Computed values

crystal; system; theory; remark; result
diamond cubic silicon; point defect Fe(Si), charge 0, spin 2, about Cs symmetry, nucleus: Si with 4 Si at 2.34 to 2.36 Å, 3.87 Å from the atom with the most spin, mean of 2 alike; PBEsol on HSE06 geometries; not a gapped ground state in this method; spin density integrated over the atom's Voronoi cell 0.032 electrons
the gas-phase ion-pair formation e⁻ + YI → Y⁺ + I⁻ + e⁻; -; PBE0-D3(BJ)//ωB97X-D3(BJ); "not checked against measurements; a ground state's spin is unsure"; thermochemical threshold at 0 K 6.88 eV
amorphous In-Zn-O with In:Zn = 2:1; O atom (bonded to 3 In and 1 Zn at 1.94 to 2.29 Å), non-defective cell, melt-quench realization 1; HSE06 on r²SCAN geometries; "such values missed their lab check; a learned potential made the glass"; nuclear quadrupole coupling constant C_Q of ¹⁷O -2.48 MHz
vacancy on the Ta sublattice at the Si-terminated (211) surface of CuAl2-type Ta2Si; most stable rearrangement of the surface atoms found with 1×1 periodicity; RPBE; "the same calculation in r2SCAN missed its lab check on pure metals' adatoms; a lower path may exist; a lower form of the defect may exist; uses lower magnetic states in which it wasn't relaxed; this form of the face wouldn't be stable in equilibrium"; "energy barrier to migration parallel to [-111] 4.07 eV; diffusion activation energy Q = E_f + Em along [-111], stoichiometric crystal at 300 °C 5.32 eV"